{"formula": "monoclinic Na2Fe(AsO4)(CO3)", "sg": "P21/m, #11", "xc": "r2SCAN+U", "calculated E_gap [eV]": 2.43}
{"formula": "Zr5MoRh4", "sg": "P4/mmm", "xc": "DFT (r2SCAN)", "per-atom electron population of the occupied Zr(4d) states": 2.9, "E_F-referenced center of mass of the occupied Zr 4d partial DOS [eV]": -2.69, "per-atom electron population of the occupied Mo(4d) states": 5.4, "E_F-referenced center of mass of the occupied Mo 4d partial DOS [eV]": -1.59, "per-atom electron population of the occupied Rh(4d) states": 8.3, "E_F-referenced center of mass of the occupied Rh 4d partial DOS [eV]": -3.19}
{"formula": "monoclinic Ti3Pd4Cu2", "sg": "C2/c, #15", "xc": "DFT (r2SCAN)", "average Bader volume per Ti atom [Å^3]": 9.9, "average Bader volume per Pd atom [Å^3]": 18.2, "average Bader volume per Cu atom [Å^3]": 14.0}
{"formula": "hexagonal RbTaSi3O9", "sg": "P-6c2, #188", "xc": "DFT (r2SCAN)", "volume [Å³/atom]": 14.3}